According to r2SCAN+rVV10, SiO$_2$ (I-42d, tetragonal) has a compression modulus of 27 GPa. As measured, SiO2 (amorphous, silica glass) has a bulk modulus of 37 GPa. At the DFT (r2SCAN) level, Hf$_2$AlSi$_3$ (Amm2, orthorhombic) shows a compression modulus of 133 GPa. According to DFT (r2SCAN), Co$_{15}$AuGa$_{16}$ (Fm-3m, cubic) has a compression modulus of 178 GPa. According to DFT (r2SCAN), Ca$_{23}$SnW$_7$PoO$_{48}$ (P-1, triclinic) has a compression modulus of 130 GPa. At the DFT (r2SCAN) level, Ti$_2$Co$_5$Al$_3$ (R-3m, rhombohedral) shows a compression modulus of 174 GPa. At the DFT (r2SCAN) level, Hg$_3$Zn$_3$Se$_4$S$_2$ (I-42d, tetragonal) shows a compression modulus of 60 GPa. At the DFT (r2SCAN) level, CsRh$_8$Sb$_5$ (P4/mmm, tetragonal) shows a compression modulus of 70 GPa. According to DFT (r2SCAN), ZnSc$_3$InGa$_4$TiO$_{15}$ (C2/m, monoclinic) has a compression modulus of 156 GPa. According to DFT (r2SCAN), PrNdF$_6$ (Pmc2$_1$, orthorhombic) has a compression modulus of 116 GPa. According to DFT (r2SCAN), KSrTiTaN4 (P4/nmm) has a compression modulus of 98 GPa. At the r2SCAN+rVV10 level, LiAl$_5$Te$_4$ (I-4, tetragonal) shows a compression modulus of 40 GPa. At the DFT (r2SCAN) level, CuGePSe (Pca2$_1$, orthorhombic) shows a compression modulus of 77 GPa.